| formula | symmetry | system | theory | remark | result |
|---|---|---|---|---|---|
| polar o-phase (Pca21) HfO2 (101) film with 10 layers of metal ions and vacuum on both sides | - | polar c axis, bare surfaces | LDA on r2SCAN+rVV10 geometries | not checked against measurements; it may have no barrier to the lower form; only metastable | vacuum level of the positively polarized surface relative to the negatively polarized surface -3.23 eV |
| normal spinel MgAl2O4 | - | Cu_Mg center | DD-RSH-CAM | the carriers may be the host's own; a charge may not be stable; a further charge may be stable; this method missed its lab check | most positive thermodynamically stable charge state 3 e |
| hydroxylated α-cristobalite SiO2(101) (single silanols, 4.9 OH/nm²) | - | surface O atom (bonded to Si, and to Hf of the adsorbate; 0.2 Å below the adsorbate-free surface's top heavy atom) beside the adsorbed product of the step O-Hf(C5H5)(NMe2)2* + O3 → O-Hf(C5H5)(NMe2)(NMeCH2-OOOH)* (earlier: HfCp(NMe2)3 binds at O-H and loses NMe2 as HNMe2), 0.61 nm⁻² coverage | PBEsol ΔSCF on r2SCAN+rVV10 geometries | its lab check passed, but had no case like this; the product may have lower forms | O 1s core ionization energy (relative to the vacuum level of the surface with no adsorbate, calibrated using one experimental peak) 536.70 eV; O 1s core-level shift with respect to the substrate line -1.24 eV |
| amorphous WO3, OH coverage 4.1 nm⁻² (native WOx model) | - | reaction O-H* + Ru(C6H6)(chd) → O-Ru(chd)(C6H6·H)* (Ru(C6H6)(chd) = (benzene)(1,3-cyclohexadiene)ruthenium), cell footprint 1.46 nm², gas pressure set to 10 Pa | transition-state theory on r2SCAN+rVV10 | this method missed its lab check on sticking probabilities; a lower path may exist; one patch of a glass that a learned potential made; with estimated vibrations | log10 of the frequency factor for reaction of the adsorbed molecule in s⁻¹ at 250 °C 12.7; log10 of the rate constant from the adsorbed state in s⁻¹ at 250 °C 2.8 |
| amorphous GaZnO_x (Ga/Zn = 1/2) | - | O atom (bonded to 1 Ga and 3 Zn; 2.61 Å from the defect) at an O vacancy holding one H (charge +1; as H on metal; the missing O was bonded to 1 Ga and 3 Zn; nearest metals Ga at 1.8 Å, Zn at 1.9 Å, Zn at 2.4 Å, Zn at 3.0 Å and Zn at 3.2 Å) | DFT-r2SCAN | not checked against measurements; a learned potential made the glass; without the cell's charged background, about 0.2 eV higher per unit of positive charge; with the core hole its sign may differ | initial-state chemical shift of the O 1s binding energy from its mean in the defect-free film 0.35 eV; O 1s BE shift (initial state only, same atom, defective minus pristine) 0.18 eV |
| amorphous In-Ga-Zn oxide (In:Ga:Zn = 2:1:2) | - | O atom (bonded to 3 In and 1 Zn; 2.80 Å from the defect) at interstitial H (charge -1; as a hydroxyl; nearest metals Zn at 2.6 Å, In at 2.7 Å, In at 2.7 Å, In at 2.8 Å and Zn at 3.0 Å) | DFT-r2SCAN | such values missed their lab check; a learned potential made the glass; metals trap two of the electrons, and in HSE06 such forms are almost never as stable as charge +1; includes a lasting rearrangement of the glass | ¹⁷O quadrupolar coupling constant C_Q 2.74 MHz; asymmetry parameter of the nuclear quadrupole interaction 0.37 |
| beta-MoB | Cmcm | - | r2SCAN+SOC | not checked against measurements | a-axis Drude plasma energy squared 36.9 eV²; squared Drude plasma frequency (ħω_p)² along b 45.0 eV²; (ħω_p,c)² 57.9 eV² |
| gas-phase reaction InMe2(NEtMe) → InMe2 + NEtMe | - | - | r2SCAN-D4//PBE0-D3(BJ) | not checked against measurements | bond dissociation enthalpy, ΔH_298 235.4 kJ/mol |
| a-InGaZnO4 | - | Zn atom (bonded to 4 O; 3.22 Å from the defect) at interstitial H (charge -1; as H on metal; nearest metals Zn at 1.6 Å, Zn at 1.8 Å, In at 2.7 Å, In at 2.7 Å and Zn at 3.2 Å) | HSE06 on r2SCAN geometries | such values missed their lab check; a learned potential made the glass; usually not the lowest form at this charge; includes a lasting rearrangement of the glass | C_Q (e²qQ/h) of ⁶⁷Zn -15.4 MHz |
| SiF adsorbate layer on the Si termination of C49-TiSi2(021) (axis convention a < c < b) | - | 1.36 nm² of surface per periodic cell | RPBE//rev-vdW-DF2 | not checked against measurements; the surface itself rearranges | average formation energy ΔE_form per adsorbed species at 5.9 adsorbates/nm², with gaseous HF, SiH4 and H2 as references -1.01 eV; average formation energy ΔE_form per adsorbed species at 7.4 adsorbates/nm², with gaseous HF, SiH4 and H2 as references -0.95 eV; average formation energy ΔE_form per adsorbed species at 9.6 adsorbates/nm², with gaseous HF, SiH4 and H2 as references -0.87 eV |
| Ge(GeH3)2(OH)-GeH3 + HF reaction in water (Ge-Ge cleavage, Ge cluster model) | - | microsolvated by 3 additional H2O, c(etchant) = 1 mol/L, direct path without an adduct | ωB97M-V/C-PCM//B3LYP-D4 | this method missed its lab check; ωB97M-V's barriers for Ge and SiGe are far above those from measured etch rates | Δ‡G at 25 °C (greatest increase from the reactants or any preceding local minimum) 152.6 kJ/mol; decadic logarithm of the Eyring–Polanyi rate per bond in s⁻¹ at 25 °C with etchant at 1 mol dm⁻³ -13.9 |
| electron-attachment-induced cleavage of vapor-phase CH2FCHF2 into neutral CHF2CH2 and the atomic fluorine anion | - | parent molecule: 1,1,2-trifluoroethane | B2GP-PLYP-D3(BJ)//ωB97X-D3(BJ) | not checked against measurements | Eth (thermochemical, 0 K) 1.30 eV |
| amorphous 10:1:1 indium-gallium-zinc oxide | - | O atom (bonded to 4 In at 2.11 to 2.21 Å), quenched structure 4, no defects | DFT-r2SCAN | such values missed their lab check; a learned potential made the glass | ¹⁷O quadrupolar coupling constant C_Q 1.82 MHz; asymmetry parameter of the nuclear quadrupole interaction 0.87 |
| dissociative (e,2e) reaction of gas-phase SeO2 leading to neutral SeO and the O⁺ ion | - | - | ωB97M-V//ωB97X-D3(BJ) | not checked against measurements | Eth (thermochemical, 0 K) 17.76 eV |
| aqueous-phase reaction of OH⁻ with Si(OH)3-SiH3 (Si cluster model) that breaks the Si-Si bond | - | no further explicit waters, etchant at 1 mol/L, associative path | ωB97M-V/C-PCM//B3LYP-D4 | this method missed its lab check; with so few waters the separated reactants lie too high, so the etchant seems too reactive | Δ‡G at 25 °C (greatest increase from the reactants or any preceding local minimum) 49.8 kJ/mol; decadic logarithm of the Eyring–Polanyi rate per bond in s⁻¹ at 25 °C with etchant at 1 mol dm⁻³ 4.1 |
| near-interfacial V_O in an amorphous Al2O3/InGa3Zn2O8 bilayer, both layers amorphous | - | 0.3 Å into the amorphous InGa3Zn2O8 from interface 1, total charge 0, reaction: the O vacancy + H2 → 2 H on its cations | RPBE | one path at one site in one model; not checked against measurements | initial-state energy, EIS, with the lone neutral site and H2 in the gas phase as the energy zero 0.84 eV; relative energy of the transition state (zero: separated neutral site and H2 gas molecule) 2.19 eV |
| clean Mo(110) | - | reaction MoCl5 → MoCl4* + Cl* at a full inhibitor layer of 2,2,6,6-tetramethyl-3,5-heptanedione (enol) (bound by Hthd → C11H19O2* + ½ H2; 1.3 per nm²), cell footprint 1.54 nm², gas pressure set to 10 Pa | transition-state theory on r2SCAN+rVV10 | not checked against measurements; an upper limit; with estimated vibrations | log10 of the reactive sticking coefficient at 400 °C 0.0 |
| amorphous 1:1:2 indium-gallium-zinc oxide | - | hydroxyl's O at an O vacancy holding two H (charge +2) | LAK ΔSCF on r2SCAN geometries | a learned potential made the glass; some sites include a lasting rearrangement of the glass | O 1s binding energy shift scatter (1σ, 5 sites) 0.28 eV |
| amorphous 1:1:4 indium-gallium-zinc oxide | - | Ga atom (neighbours O at 1.84, 1.84 and 1.87 Å; H at 1.61 Å; nearest metal Zn at 3.19 Å; 1.61 Å from the defect) at an O vacancy holding two H (charge 0; as two H on metals; the missing O was bonded to 2 Ga and 1 Zn; nearest metals Zn at 1.9 Å, Ga at 1.9 Å, Ga at 2.1 Å, Ga at 3.0 Å and Ga at 3.1 Å) | HSE06 ΔSCF on r2SCAN geometries | not checked against measurements; a learned potential made the glass; includes a lasting rearrangement of the glass | core-electron binding energy shift ΔCEBE of Ga 2p from the Ga mean in the defect-free film -0.14 eV |
| α-Al2O3 | R-3c | Ge on Al's site next to interstitial H, charge -2, atom: Ge with 1 H at 1.54 Å and 6 O at 2.04 to 2.56 Å, part of the defect | HSE06 ΔSCF on r2SCAN geometries | such values missed their lab check | Ge 2p core-level shift with respect to Ge_Al in the +1 charge state -4.75 eV |
| O_i in a-In-Ga-Zn-O (In:Ga:Zn = 3:1:1) | - | at a site where it rests at charge 0 as a peroxide ion, with O bonded to In at 2.19 Å, In at 2.24 Å, and O bonded to Zn at 2.05 Å, In at 2.21 Å, In at 2.22 Å, Fermi level at the conduction band minimum, against ½O2 | DFT-HSE06 | a learned potential made the glass; not checked against measurements, and a related check on crystals missed; a single hole may be bound too weakly; one site in one model | defect formation energy E^f[X^q] for q = -1 0.67 eV |
| BAs | #216 | Bi on As's site at the coherent twin boundary on (111), rotation twin, q = 0 | r2SCAN (VASP) | - | V_rel (far from the fault) 11.7 Å³ |
| the aqueous reaction CH3C(O)OOH + GeHF(GeH3)2 → CH3COOH + GeHF(GeH3)(OGeH3) | - | undissociated molecules at 1 mol/L in pure water, no explicit solvent | ωB97M-V/C-PCM//B3LYP-D4 | checked against only a few measurements | free energy of reaction ΔGr (T = 25 °C) -363.6 kJ/mol |
| an adlayer of SiH3 on Si-terminated IrSi(011) (axes b < a < c) | - | 1.57 nm² cell | rev-vdW-DF2 | at best metastable in rev-vdW-DF2; lies above a mixture of thinner and denser layers in rev-vdW-DF2 | Φ at 8.3 adsorbates per nm² 4.78 eV; mean Bader charge per adsorbate at 8.3 per nm² 0.24 e |